Compound & System & Theory & Remark & Atoms-in-molecules (AIM) Bader charge of Al [e] & Total Bader charge on the ligands [e] & Outward shift of the Al atom [angstrom] & Shortest Al–surface bond length [angstrom] & Number of surface atoms still bonded to the Al atom \\
\hline
fluorinated α-Al2O3(0001), with 15.3 F per nm² & top Al atom (originally bonded to 3 O and 3 F) carrying 2 NMe2 (the surface has 2 F fewer), 1.37 nm² cell & r²SCAN+rVV10 & a state may be metastable & 2.55 & -1.59 & 1.87 & 1.74 & 2 \\